| Compound | Functional | Closest atomic contact across the interface [Å] | Interfacial dipole [eV] |
|---|---|---|---|
| Im-3m W(111) on Pa-3 FeS2(100) | r2SCAN+rVV10 | 2.22 | -0.358 |
| Fm-3m ThN (100) deposited on P63mc InN (10-10) | r2SCAN+rVV10 | 2.20 | -2.12 |
| P-6m2 MoP (10-10) deposited on Fm-3m CaS (100) | r2SCAN+rVV10 | 2.15 | 1.47 |
| Im-3m Ta (100) deposited on P42/mnm RuIn3 (100) | r2SCAN+rVV10 | 2.65 | 0.0760 |
| P63/mmc Mg(0001) on R3c BiAlO3(11-20) | r2SCAN+rVV10 | 1.89 | -0.646 |
| I4/mmm TiAl3 (001) deposited on I-43m Ca4Al6O13 (100) | r2SCAN+rVV10 | 1.87 | 1.18 |
| Pbcn FeAl3Si2 (110) deposited on I4/mmm K2MgH4 (001) | r2SCAN+rVV10 | 1.73 | 2.83 |
| Fm-3m Pt(111) on R-3c CaCO3(10-14) | r2SCAN+rVV10 | 2.27 | 1.55 |
| P-3m1 Ta2C (0001) deposited on P-3m1 CaMg2N2 (0001) | r2SCAN+rVV10 | 2.98 | 1.93 |
| Fm-3m Ag (100) deposited on Fm-3m LaP (100) | r2SCAN+rVV10 | 2.52 | 0.838 |
| Fm-3m Cu (100) deposited on F-43m SiGe (110) | r2SCAN+rVV10 | 2.28 | -0.363 |
| Fm-3m Ag (111) deposited on R-3m RbSmSe2 (0001) | r2SCAN+rVV10 | 3.40 | 2.51 |
| P4/nmm HfSiS (001) deposited on I4mm BaSrTi2O6 (110) [perovskite (100)] | r2SCAN+rVV10 | 2.96 | -0.189 |
| P63/mmc Ru (10-11) deposited on P4/nmm Ba2OTe (001) | r2SCAN+rVV10 | 2.70 | 2.93 |
| Fm-3m Cu (111) deposited on P-1 Te3SeO8 (001) | r2SCAN+rVV10 | 2.20 | 1.09 |
| Fm-3m HfN (100) deposited on F-43m ScPtSb (100) | r2SCAN+rVV10 | 2.11 | -1.71 |